SevenNet-l3i5 (machine-learned potential) run on AuIn2 (I4/mcm) (remark: doubtful: it relaxed to a cell whose proportions differ from the given one's by over 8%) finished: ΔH_f = -0.2 eV per atom [expt.: AuIn2 (Fm-3m): formation enthalpy = -18 kcal/mol (298.15 K)]
r²SCAN run on SrMg2H6 (P4/mmm) finished: ΔH_f = -0.4 eV per atom
GGA-PBEsol run on orthorhombic IrSbTe (Pca2_1, #29) finished: ΔH_f = -0.4 eV per atom
GGA-PBEsol run on monoclinic ScSbF6 (C2/m, #12) finished: ΔH_f = -3.1 eV per atom